Computed values

When Mg2Hg2ZnS5 (R3m, no. 160) is calculated with MACE-MPA-0 (machine-learned potential), the atomic volume is 24 Å³/atom. We ran DFT-r2SCAN on BaSr3O4 (Cmmm) and found that its atomic volume is 18 Å³/atom.